Relaxed structures from a DFT study of an N vacancy near the interface of Al2SiO5 on GaN(0001)

They can include metastable forms and reference structures, such as a clean host or a free molecule. Learned potentials proposed many of the starting structures, and made any amorphous part.

A periodic cell (Al30Ga75H4N74O76Si15, charge -4, net moment 1 μB), relaxed in r2SCAN:
274
Lattice="11.4785 0 0 -0.4415 11.47 0 0.5053 -0.5656 23.5528" pbc="T T T"
N 3.581 0.932 0.004
N 0.457 1.67 0.038
N 10.274 7.855 0.045
N 7.228 8.614 0.03
N 0.993 10.144 0.016
N 2.687 3.976 0.066
N 8.066 5.562 0.06
N 9.373 10.877 0.057
Ga 8.445 0.731 0.506
Ga 5.379 1.504 0.489
Ga 10.676 3.014 0.641
Ga 7.562 3.74 0.552
Ga 4.5 4.531 0.575
Ga 1.408 5.31 0.625
Ga 9.866 6.013 0.613
Ga 6.688 6.836 0.628
Ga 3.63 7.543 0.552
Ga 5.841 9.851 0.574
Ga 2.815 10.566 0.594
Ga 2.236 2.2 0.676
Ga 0.579 8.342 0.651
Ga 8.925 9.092 0.724
Ga -0.342 11.383 0.707
N 8.458 0.697 2.479
N 5.382 1.46 2.46
N 7.581 3.754 2.508
N 4.503 4.517 2.531
N 3.604 7.574 2.529
N 5.831 9.89 2.53
N 2.744 10.626 2.542
N 2.275 2.207 2.593
N 10.669 2.996 2.573
N 1.409 5.314 2.563
N 9.812 6.051 2.561
N 6.71 6.823 2.576
N 0.549 8.345 2.577
N 8.933 9.107 2.634
N -0.361 11.38 2.615
Ga 6.698 0.202 3.179
Ga 3.632 0.936 3.191
Ga 0.502 1.708 3.23
Ga 8.892 2.478 3.182
Ga 5.817 3.238 3.17
Ga 2.74 4.018 3.178
Ga 11.129 4.777 3.218
Ga 8.032 5.536 3.193
Ga 4.934 6.303 3.188
Ga 1.871 7.076 3.239
Ga 10.263 7.827 3.241
Ga 7.141 8.606 3.224
Ga 4.065 9.355 3.199
Ga 0.993 10.127 3.247
Ga 9.335 10.907 3.237
N 6.693 0.196 5.136
N 3.605 0.947 5.132
N 8.902 2.473 5.131
N 5.813 3.24 5.12
N 2.733 4.027 5.113
N 8.033 5.534 5.145
N 4.933 6.308 5.139
N 0.496 1.699 5.154
N 11.13 4.769 5.157
N 1.857 7.081 5.176
N 10.257 7.838 5.182
N 7.142 8.605 5.17
N 4.052 9.371 5.154
N 0.976 10.135 5.186
N 9.345 10.897 5.176
Ga 2.271 2.241 5.746
Ga 11.557 -0.079 5.845
Ga 8.457 0.698 5.809
Ga 5.351 1.467 5.805
Ga 10.667 2.982 5.795
Ga 7.573 3.742 5.784
Ga 4.494 4.52 5.783
Ga 1.42 5.288 5.799
Ga 9.805 6.046 5.792
Ga 6.695 6.81 5.788
Ga 3.628 7.59 5.821
Ga 0.547 8.359 5.849
Ga 8.912 9.108 5.817
Ga 5.809 9.882 5.816
Ga 2.738 10.651 5.861
N 2.202 2.292 7.638
N 5.313 1.471 7.74
N 10.661 2.987 7.738
N 7.572 3.736 7.73
N 4.488 4.52 7.724
N 1.414 5.304 7.738
N 9.815 6.046 7.731
N 6.691 6.806 7.734
N 11.546 -0.089 7.796
N 8.461 0.692 7.755
N 3.631 7.59 7.763
N 0.557 8.368 7.792
N 8.917 9.099 7.766
N 5.805 9.88 7.765
N 2.729 10.662 7.813
Ga 8.035 5.531 8.323
Ga 6.659 0.226 8.374
Ga 0.513 1.709 8.398
Ga 8.911 2.476 8.387
Ga 5.789 3.232 8.406
Ga 2.723 4.005 8.382
Ga 11.142 4.76 8.361
Ga 4.923 6.286 8.412
Ga 1.878 7.07 8.414
Ga 10.269 7.833 8.387
Ga 7.137 8.593 8.381
Ga 9.332 10.88 8.446
Ga 3.488 1.044 8.513
Ga 4.035 9.371 8.481
Ga 0.988 10.156 8.534
N 8.08 5.536 10.25
N 6.685 0.236 10.288
N 8.957 2.483 10.346
N 5.835 3.237 10.34
N 2.747 3.953 10.329
N 11.174 4.736 10.315
N 10.302 7.786 10.326
N 7.152 8.554 10.32
N 0.527 1.659 10.352
N 4.939 6.238 10.362
N 1.903 7.02 10.35
N 4.087 9.285 10.428
N 9.291 10.851 10.427
N 0.949 10.113 10.505
Ga 2.566 1.909 10.681
Ga 7.592 3.773 10.856
Ga 1.469 5.229 10.946
Ga 9.84 6.014 10.854
Ga 6.71 6.76 10.879
Ga 5.853 9.888 10.9
Ga 11.516 -0.093 11.024
Ga 8.418 0.714 10.971
Ga 10.743 2.963 10.956
Ga 4.486 4.453 11.004
Ga 0.595 8.304 10.954
Ga 8.918 9.009 11.015
Ga 5.247 1.377 11.071
Ga 3.653 7.512 11.129
Ga 2.975 10.678 11.406
H 9.007 8.65 12.508
O 2.297 2.077 12.632
O 6.105 10.377 12.607
O 7.66 3.851 12.717
O 9.83 5.69 12.725
O 6.854 6.402 12.678
O 0.98 8.121 12.798
O 11.148 0.343 12.914
O 8.436 1.102 12.861
O 5.606 1.867 12.942
O 11.12 3.135 12.889
O 4.171 4.137 12.889
O 1.21 5.421 12.866
O 3.611 6.972 12.897
O 3.444 9.879 13.131
Al 0.716 1.766 13.413
Al 7.229 2.294 13.448
Al 3.913 2.164 13.511
Al 11.17 4.805 13.469
Al 8.22 5.449 13.493
Al 2.151 6.662 13.755
Al 9.587 0.186 13.883
Si 6.483 10.086 14.102
O 8.179 10.116 14.056
Si 0.574 8.801 14.208
Al 6.335 7.02 14.266
Si 4.257 4.73 14.405
Si 2.937 10.634 14.421
O 3.55 0.744 14.488
O 10.516 8.828 14.529
O 1.329 10.197 14.498
O 8.121 7.029 14.626
O 5.985 8.644 14.62
O 5.535 5.573 14.844
Al 8.835 8.623 14.839
O 8.732 4.513 14.903
O 0.888 1.744 15.108
O 7.308 2.349 15.138
O 4.053 3.199 15.091
O 2.942 5.484 15.097
O 1.194 7.531 15.117
O 6.491 -0.305 15.194
O 11.204 5.24 15.264
O 9.854 0.697 15.498
O 3.566 10.248 15.95
Si 9.775 4.761 16.022
Al 0.11 6.758 16.426
O 8.622 9.187 16.433
Al 1.05 0.811 16.487
Si 6.706 2.423 16.571
Al 5.601 -0.37 16.661
Al 3.627 2.427 16.71
O 5.314 1.534 16.801
O 10.111 3.356 16.829
Al 2.781 5.059 16.93
O 0.763 10.591 16.919
Al 9.493 1.376 16.994
O 1.776 3.525 16.968
O 9.719 6.113 16.964
O 2.688 0.997 17.233
O 6.626 3.882 17.203
O 1.468 6.184 17.424
O 11.177 8.143 17.425
Al 2.654 10.673 17.443
O 7.775 1.576 17.543
Al 0.241 3.233 17.685
O 4.022 3.905 17.71
O 3.893 6.628 17.668
O 6.717 6.785 17.707
Si 8.142 9.693 17.832
O 6.529 10.128 17.764
O 11.324 1.39 17.856
Si 0.394 9.424 17.996
O 9.371 -0.294 18.225
Al 8.437 6.74 18.212
O 2.03 9.072 18.23
O 4.211 10.873 18.269
Al 2.417 7.332 18.442
Si 5.324 6.91 18.495
Al 5.569 4.089 18.568
O 8.436 8.44 18.832
O 11.308 4.115 19.124
Al 10.752 0.159 19.233
O 4.969 8.319 19.232
Al 5.445 10.077 19.223
O 11.223 10.187 19.226
O 8.818 5.31 19.257
Al 7.544 1.735 19.387
O 9.171 2.547 19.391
O 5.383 5.594 19.518
O 6.195 2.82 19.609
Si 9.758 4.086 19.636
O 7.086 0.089 19.958
O 2.056 6.96 20.041
O 10.681 0.911 20.879
O 5.352 10.019 21.069
O 1.739 -0.369 21.271
O 7.676 2.011 21.309
O 1.412 2.572 21.278
O 10.117 3.806 21.261
O 2.317 4.734 21.288
O 9.379 7.318 21.279
O 6.35 7.503 21.319
O 2.928 9.055 21.331
O 8.033 9.854 21.316
O 4.601 2.641 21.377
O 0.239 6.016 21.433
O 0.238 8.64 21.429
Al 9.44 2.139 21.549
Si 6.236 2.949 21.506
O 6.697 4.491 21.464
Al 5.668 5.884 21.505
Si 2.428 6.362 21.485
O 4.055 6.688 21.465
Al 4.604 8.447 21.545
Si 6.754 10.811 21.473
Al 0.451 4.239 21.57
Al 0.829 0.995 21.745
Al 7.922 8.145 21.694
Al 3.041 3.213 21.781
Si 10.863 7.318 21.847
Si 1.518 9.595 21.802
H 4.039 0.364 22.535
H 8.532 5.011 22.593
H 9.876 10.238 22.591
N 7.171 -0.326 23.229
N 2.306 6.537 23.336
N 9.46 1.94 23.422
N 6.304 2.705 23.385
N 11.686 4.179 23.492
N 5.468 5.73 23.504
N 4.624 8.74 23.482

A periodic cell (Al30Ga75H4N74O76Si15, charge -3), relaxed in r2SCAN:
274
Lattice="11.4785 0 0 -0.4415 11.47 0 0.5053 -0.5656 23.5528" pbc="T T T"
N 3.567 0.927 0.01
N 0.444 1.667 0.042
N 7.217 8.608 0.028
N 0.976 10.139 0.025
N 2.675 3.971 0.07
N 8.054 5.559 0.065
N 10.264 7.852 0.056
N 9.357 10.875 0.06
Ga 8.439 0.733 0.502
Ga 5.362 1.501 0.496
Ga 7.551 3.738 0.546
Ga 3.619 7.54 0.542
Ga 10.662 3.01 0.64
Ga 4.489 4.525 0.579
Ga 1.396 5.304 0.627
Ga 9.854 6.009 0.615
Ga 6.674 6.831 0.626
Ga 5.827 9.833 0.566
Ga 2.8 10.557 0.589
Ga 2.222 2.196 0.678
Ga 0.567 8.336 0.658
Ga 8.911 9.086 0.723
Ga -0.356 11.381 0.707
N 8.444 0.695 2.47
N 5.372 1.453 2.459
N 7.573 3.747 2.501
N 4.49 4.51 2.53
N 3.592 7.568 2.521
N 5.821 9.886 2.518
N 2.732 10.62 2.535
N 2.264 2.199 2.588
N 10.658 2.989 2.57
N 1.399 5.307 2.561
N 9.8 6.045 2.559
N 6.697 6.819 2.572
N 0.536 8.338 2.578
N 8.918 9.105 2.63
N -0.376 11.377 2.611
Ga 6.686 0.194 3.179
Ga 3.618 0.929 3.192
Ga 0.493 1.703 3.235
Ga 8.883 2.474 3.185
Ga 5.806 3.236 3.167
Ga 2.728 4.011 3.183
Ga 11.118 4.771 3.22
Ga 8.018 5.532 3.191
Ga 4.92 6.297 3.187
Ga 1.86 7.069 3.241
Ga 10.247 7.822 3.242
Ga 7.128 8.602 3.223
Ga 4.053 9.348 3.191
Ga 0.977 10.122 3.243
Ga 9.323 10.903 3.237
N 6.683 0.192 5.122
N 3.595 0.941 5.12
N 0.487 1.693 5.148
N 8.892 2.468 5.123
N 5.804 3.24 5.103
N 2.721 4.016 5.107
N 11.117 4.761 5.148
N 8.018 5.533 5.133
N 4.918 6.306 5.129
N 4.042 9.364 5.134
N 1.843 7.072 5.168
N 10.236 7.834 5.172
N 7.123 8.607 5.161
N 0.953 10.127 5.168
N 9.326 10.897 5.167
Ga 8.441 0.696 5.82
Ga 5.344 1.467 5.8
Ga 2.262 2.232 5.767
Ga 10.662 2.974 5.808
Ga 7.565 3.739 5.783
Ga 4.48 4.516 5.785
Ga 1.41 5.276 5.809
Ga 9.792 6.037 5.792
Ga 6.679 6.81 5.79
Ga 3.612 7.586 5.823
Ga 0.529 8.349 5.845
Ga 8.894 9.108 5.82
Ga 5.79 9.884 5.821
Ga 2.719 10.639 5.845
Ga 11.543 -0.081 5.85
N 2.209 2.271 7.648
N 5.319 1.484 7.713
N 10.663 2.972 7.737
N 7.575 3.74 7.714
N 4.479 4.522 7.71
N 1.406 5.286 7.73
N 9.802 6.035 7.717
N 6.677 6.812 7.725
N 11.528 -0.095 7.785
N 8.444 0.691 7.754
N 3.611 7.587 7.754
N 0.531 8.345 7.772
N 8.892 9.099 7.758
N 5.78 9.892 7.762
N 2.697 10.635 7.769
Ga 8.022 5.536 8.324
Ga 6.635 0.242 8.391
Ga 0.533 1.698 8.444
Ga 8.91 2.477 8.396
Ga 5.787 3.246 8.396
Ga 2.719 3.978 8.422
Ga 11.135 4.749 8.368
Ga 4.904 6.287 8.415
Ga 1.857 7.052 8.415
Ga 10.242 7.823 8.381
Ga 7.107 8.604 8.392
Ga 3.494 1.016 8.523
Ga 4 9.377 8.475
Ga 0.959 10.135 8.513
Ga 9.317 10.883 8.453
N 8.065 5.567 10.243
N 6.629 0.29 10.307
N 8.947 2.491 10.344
N 5.872 3.335 10.315
N 2.76 3.97 10.324
N 11.16 4.729 10.314
N 1.866 7.014 10.344
N 10.239 7.774 10.308
N 7.089 8.595 10.325
N 0.516 1.625 10.362
N 4.919 6.282 10.355
N 4.005 9.336 10.421
N 9.248 10.851 10.422
N 0.846 10.036 10.462
Ga 2.822 1.537 10.858
Ga 7.617 3.807 10.865
Ga 1.476 5.197 10.944
Ga 9.826 6.004 10.856
Ga 6.686 6.785 10.883
Ga 0.525 8.251 10.947
Ga 5.77 9.94 10.92
Ga 11.488 -0.096 11.019
Ga 8.391 0.725 10.979
Ga 10.76 2.941 10.956
Ga 4.459 4.482 10.995
Ga 8.869 9.017 11.011
Ga 5.287 1.572 11.082
Ga 3.612 7.534 11.119
Ga 2.723 10.609 11.362
H 9.001 8.655 12.499
O 6.09 10.396 12.621
O 2.268 2.167 12.707
O 7.696 3.869 12.723
O 9.826 5.715 12.729
O 6.844 6.415 12.677
O 0.931 8.14 12.787
O 11.154 0.333 12.917
O 8.458 1.103 12.867
O 11.078 3.138 12.894
O 4.202 4.17 12.886
O 1.195 5.429 12.864
O 3.586 7.003 12.887
O 5.669 1.909 12.983
O 3.382 9.899 13.069
Al 0.703 1.787 13.422
Al 3.928 2.182 13.47
Al 7.285 2.317 13.479
Al 11.158 4.809 13.466
Al 8.219 5.474 13.499
Al 2.145 6.652 13.758
Al 9.601 0.17 13.882
Si 6.483 10.092 14.109
O 8.178 10.106 14.063
Si 0.561 8.81 14.208
Al 6.323 7.034 14.264
Si 4.268 4.735 14.408
Si 2.927 10.649 14.386
O 3.579 0.753 14.463
O 1.32 10.206 14.504
O 8.109 7.041 14.629
O 5.964 8.655 14.619
O 10.51 8.833 14.57
O 8.713 4.533 14.915
O 5.533 5.592 14.861
Al 8.829 8.625 14.864
O 0.835 1.759 15.126
O 4.072 3.204 15.087
O 2.942 5.483 15.095
O 1.19 7.536 15.109
O 6.515 -0.303 15.214
O 7.388 2.333 15.178
O 11.187 5.247 15.271
O 9.859 0.653 15.509
O 3.563 10.251 15.922
Si 9.759 4.771 16.029
Al 0.104 6.767 16.418
Al 1.034 0.809 16.482
O 8.594 9.152 16.469
Si 6.721 2.416 16.582
Al 5.589 -0.38 16.652
Al 3.641 2.414 16.682
O 5.329 1.528 16.804
O 10.086 3.358 16.845
Al 2.765 5.047 16.919
O 0.749 10.591 16.925
Al 9.487 1.398 16.964
O 1.754 3.53 16.975
O 9.703 6.114 16.982
O 2.684 0.995 17.207
O 6.626 3.874 17.219
O 1.46 6.183 17.418
O 11.171 8.138 17.444
Al 2.641 10.667 17.412
O 7.789 1.582 17.577
Al 11.704 3.234 17.688
O 4.012 3.894 17.704
O 3.886 6.633 17.687
O 6.7 6.786 17.746
O 6.513 10.114 17.793
O 11.3 1.391 17.869
Si 8.128 9.682 17.863
Si 0.389 9.425 18.004
Al 8.426 6.744 18.221
O 2.026 9.071 18.225
O 9.352 -0.316 18.258
O 4.193 10.862 18.26
Al 2.399 7.328 18.436
Si 5.304 6.907 18.524
Al 5.553 4.082 18.567
O 8.419 8.432 18.877
O 11.298 4.104 19.145
Al 10.742 0.153 19.229
Al 5.418 10.075 19.229
O 11.233 10.194 19.241
O 8.806 5.316 19.28
O 4.945 8.31 19.291
Al 7.529 1.727 19.4
O 9.15 2.554 19.473
O 5.36 5.579 19.541
O 6.184 2.82 19.631
Si 9.748 4.098 19.659
O 7.072 0.087 19.985
O 2.05 6.962 20.042
O 10.671 0.906 20.889
O 5.333 10.023 21.09
O 1.74 -0.366 21.293
O 7.648 1.986 21.343
O 1.402 2.568 21.292
O 10.114 3.827 21.289
O 2.308 4.728 21.295
O 9.374 7.297 21.297
O 6.34 7.489 21.332
O 2.911 9.044 21.347
O 8.023 9.855 21.344
O 4.589 2.618 21.398
O 0.217 8.648 21.444
Al 9.423 2.151 21.523
Si 6.222 2.938 21.508
O 6.684 4.48 21.489
Al 5.651 5.872 21.499
O 0.264 6.028 21.459
Si 2.402 6.358 21.486
O 4.035 6.677 21.487
Al 4.591 8.432 21.516
Si 6.738 10.801 21.488
Al 0.446 4.237 21.57
Al 0.813 0.991 21.745
Al 7.915 8.136 21.68
Al 3.031 3.209 21.784
Si 1.505 9.594 21.809
Si 10.858 7.318 21.858
H 4.025 0.358 22.542
H 8.521 5.009 22.598
H 9.856 10.232 22.595
N 7.159 -0.335 23.25
N 9.447 1.938 23.414
N 6.291 2.697 23.403
N 2.295 6.53 23.354
N 11.674 4.175 23.5
N 5.455 5.722 23.512
N 4.611 8.738 23.478

A periodic cell (Al30Ga75H4N74O76Si15, charge -3), relaxed in r2SCAN:
274
Lattice="11.4785 0 0 -0.4415 11.47 0 0.5053 -0.5656 23.5528" pbc="T T T"
N 3.583 0.935 0.007
N 0.46 1.672 0.039
N 10.277 7.857 0.046
N 7.231 8.619 0.032
N 0.994 10.147 0.017
N 2.69 3.978 0.067
N 8.069 5.564 0.059
N 9.376 10.881 0.059
Ga 8.449 0.733 0.505
Ga 5.381 1.507 0.491
Ga 10.679 3.015 0.641
Ga 7.564 3.744 0.55
Ga 4.503 4.532 0.575
Ga 1.409 5.311 0.623
Ga 9.869 6.016 0.61
Ga 6.692 6.838 0.627
Ga 3.634 7.546 0.551
Ga 5.843 9.849 0.573
Ga 2.816 10.568 0.593
Ga 2.239 2.203 0.678
Ga 0.58 8.345 0.651
Ga 8.93 9.094 0.722
Ga -0.338 11.386 0.709
N 8.461 0.699 2.477
N 5.387 1.461 2.462
N 7.584 3.756 2.506
N 4.507 4.518 2.533
N 3.61 7.578 2.53
N 5.837 9.894 2.529
N 2.75 10.63 2.543
N 2.28 2.209 2.595
N 10.673 2.998 2.574
N 1.414 5.318 2.562
N 9.816 6.054 2.559
N 6.715 6.824 2.575
N 0.555 8.35 2.578
N 8.939 9.11 2.632
N -0.354 11.383 2.618
Ga 6.702 0.203 3.18
Ga 3.636 0.939 3.193
Ga 0.508 1.711 3.232
Ga 8.895 2.48 3.178
Ga 5.821 3.239 3.169
Ga 2.743 4.022 3.178
Ga 11.133 4.782 3.215
Ga 8.037 5.537 3.191
Ga 4.939 6.304 3.185
Ga 1.876 7.081 3.238
Ga 10.27 7.83 3.24
Ga 7.148 8.607 3.219
Ga 4.07 9.359 3.199
Ga 1.001 10.131 3.249
Ga 9.342 10.909 3.233
N 6.7 0.197 5.138
N 3.611 0.953 5.136
N 8.903 2.476 5.128
N 5.817 3.237 5.122
N 2.736 4.031 5.117
N 8.04 5.532 5.145
N 4.94 6.308 5.137
N 0.502 1.705 5.16
N 11.133 4.776 5.154
N 1.864 7.089 5.177
N 10.27 7.843 5.183
N 7.152 8.604 5.165
N 4.059 9.376 5.158
N 0.992 10.142 5.192
N 9.355 10.9 5.173
Ga 2.277 2.246 5.748
Ga 11.567 -0.077 5.841
Ga 8.468 0.699 5.803
Ga 5.358 1.465 5.807
Ga 10.667 2.991 5.784
Ga 7.575 3.743 5.785
Ga 4.501 4.521 5.779
Ga 1.422 5.298 5.792
Ga 9.81 6.052 5.792
Ga 6.703 6.81 5.783
Ga 3.637 7.591 5.817
Ga 8.923 9.11 5.811
Ga 5.821 9.879 5.81
Ga 0.557 8.368 5.854
Ga 2.752 10.66 5.871
N 8.478 0.69 7.75
N 2.208 2.3 7.651
N 10.656 3 7.729
N 7.565 3.731 7.738
N 4.494 4.515 7.726
N 1.414 5.322 7.734
N 9.819 6.057 7.735
N 6.7 6.799 7.73
N 11.565 -0.09 7.801
N 5.321 1.459 7.75
N 3.644 7.588 7.761
N 0.576 8.392 7.806
N 8.934 9.1 7.761
N 5.825 9.869 7.759
N 2.759 10.685 7.842
Ga 8.041 5.526 8.322
Ga 6.682 0.21 8.361
Ga 0.496 1.72 8.367
Ga 8.911 2.477 8.382
Ga 5.784 3.218 8.413
Ga 2.723 4.034 8.364
Ga 11.143 4.771 8.356
Ga 4.937 6.281 8.408
Ga 1.89 7.084 8.413
Ga 10.287 7.841 8.391
Ga 7.16 8.581 8.37
Ga 9.348 10.876 8.44
Ga 3.505 1.072 8.522
Ga 4.064 9.361 8.475
Ga 1.022 10.177 8.545
N 6.744 0.181 10.272
N 0.497 1.683 10.331
N 8.95 2.478 10.343
N 2.728 4.003 10.326
N 11.172 4.749 10.31
N 8.078 5.501 10.251
N 10.351 7.803 10.335
N 7.202 8.518 10.312
N 5.771 3.13 10.358
N 4.959 6.2 10.362
N 1.92 7.044 10.351
N 4.149 9.229 10.421
N 9.336 10.841 10.425
Ga 2.426 2.063 10.625
N 1.086 10.198 10.56
Ga 7.552 3.736 10.851
Ga 9.839 6.024 10.855
Ga 6.727 6.736 10.88
Ga 5.92 9.836 10.89
Ga 11.542 -0.081 11.033
Ga 8.454 0.702 10.964
Ga 10.719 2.989 10.956
Ga 4.489 4.429 11.014
Ga 1.447 5.275 10.952
Ga 0.647 8.354 10.967
Ga 8.955 9.001 11.02
Ga 5.257 1.189 11.077
Ga 3.679 7.474 11.131
Ga 3.122 10.63 11.38
H 9.012 8.646 12.513
O 2.309 2.006 12.578
O 6.061 10.361 12.605
O 7.609 3.829 12.71
O 9.813 5.668 12.719
O 6.848 6.391 12.68
O 0.986 8.127 12.808
O 11.133 0.352 12.909
O 8.404 1.089 12.854
O 5.535 1.826 12.886
O 11.14 3.138 12.878
O 4.14 4.111 12.9
O 1.2 5.433 12.87
O 3.612 6.963 12.906
O 3.4 9.913 13.117
Al 0.711 1.757 13.409
Al 7.169 2.265 13.423
Al 3.885 2.174 13.538
Al 11.162 4.807 13.476
Al 8.203 5.423 13.492
Al 2.145 6.668 13.765
Al 9.565 0.187 13.883
O 8.159 10.112 14.046
Si 6.465 10.077 14.099
Si 0.558 8.8 14.217
Al 6.33 7.01 14.27
Si 4.241 4.728 14.414
Si 2.905 10.645 14.43
O 3.519 0.753 14.497
O 10.498 8.825 14.52
O 1.304 10.202 14.501
O 8.114 7.016 14.63
O 5.974 8.634 14.617
O 5.529 5.56 14.838
Al 8.819 8.616 14.839
O 8.734 4.485 14.893
O 0.9 1.742 15.099
O 7.218 2.356 15.108
O 4.035 3.197 15.105
O 2.932 5.487 15.105
O 1.181 7.534 15.124
O 6.463 -0.309 15.183
O 11.196 5.24 15.265
O 9.836 0.717 15.489
O 3.545 10.247 15.944
Si 9.766 4.757 16.02
Al 0.097 6.756 16.436
O 8.61 9.202 16.426
Al 1.042 0.813 16.488
Si 6.68 2.427 16.566
Al 5.589 -0.369 16.663
Al 3.606 2.433 16.736
O 5.294 1.533 16.816
O 10.109 3.358 16.834
Al 2.775 5.065 16.944
O 0.746 10.591 16.919
Al 9.488 1.379 16.998
O 1.775 3.521 16.974
O 9.704 6.111 16.959
O 2.674 0.994 17.244
O 6.613 3.886 17.2
O 1.457 6.183 17.433
O 11.16 8.143 17.428
Al 2.64 10.67 17.448
O 7.765 1.585 17.526
Al 0.238 3.236 17.692
O 4.014 3.912 17.724
O 3.882 6.633 17.677
O 6.707 6.787 17.709
Si 8.132 9.7 17.828
O 6.518 10.136 17.762
O 11.318 1.392 17.854
Si 0.377 9.426 17.998
O 9.36 -0.284 18.223
Al 8.427 6.742 18.214
O 2.013 9.073 18.233
O 4.2 10.866 18.267
Al 2.405 7.335 18.45
Si 5.317 6.914 18.502
Al 5.568 4.096 18.573
O 8.426 8.445 18.826
O 11.306 4.115 19.132
Al 10.742 0.163 19.235
O 4.965 8.323 19.243
Al 5.438 10.081 19.225
O 11.209 10.189 19.23
O 8.813 5.311 19.257
Al 7.539 1.736 19.38
O 9.166 2.546 19.386
O 5.38 5.599 19.525
O 6.195 2.825 19.611
Si 9.752 4.087 19.638
O 7.084 0.091 19.959
O 2.055 6.964 20.051
O 10.678 0.914 20.883
O 5.351 10.026 21.075
O 1.738 -0.368 21.271
O 7.674 2.006 21.311
O 1.412 2.573 21.279
O 10.111 3.804 21.263
O 2.319 4.736 21.291
O 9.38 7.323 21.278
O 6.352 7.507 21.323
O 2.93 9.059 21.335
O 8.036 9.862 21.32
O 4.603 2.637 21.382
O 0.235 6.015 21.435
O 0.24 8.642 21.432
Si 6.237 2.949 21.506
O 6.697 4.492 21.468
Al 5.672 5.887 21.506
Si 2.432 6.362 21.49
O 4.057 6.691 21.473
Al 4.605 8.449 21.542
Si 6.753 10.813 21.475
Al 9.437 2.14 21.551
Al 0.449 4.241 21.564
Al 0.829 0.997 21.744
Al 7.924 8.15 21.693
Al 3.042 3.215 21.781
Si 10.863 7.319 21.846
Si 1.519 9.598 21.802
H 4.04 0.366 22.539
H 8.535 5.012 22.592
H 9.881 10.24 22.593
N 7.173 -0.325 23.233
N 2.308 6.538 23.341
N 9.461 1.941 23.424
N 6.307 2.705 23.388
N 11.686 4.179 23.492
N 5.471 5.732 23.507
N 4.626 8.745 23.484
